Within LAK, hcp rhenium (pressure: 4 GPa) is found to have a density of states N(E) averaged over approximately E_F ± 0.2 eV of 0.756 states/eV per atom and an average Fermi velocity of 5.733 10⁵ m/s.

Measurements on unstrained Au (Fm-3m) find a plasma energy of 8.89 eV (Drude fit to optical data), a plasma energy of 9.03 eV and a plasma energy of 9.02 eV (Drude fit to measurements, epsilon infinity taken as 1). Within GGA-PBEsol, fcc gold ((001)-plane biaxial strain: +1%) is found to have a density of states N(E) averaged over approximately E_F ± 0.2 eV of 0.284 states/eV per atom, an average Fermi velocity of 13.39 10⁵ m/s, a Drude plasma energy ħω_p averaged over directions of 8.903 eV, a ħω_p,ab of 8.904 eV, a Drude plasma frequency for light polarized along c of 8.900 eV and a ⟨ρλ⟩ (orientational average) of 8.387 10⁻¹⁶ Ω m².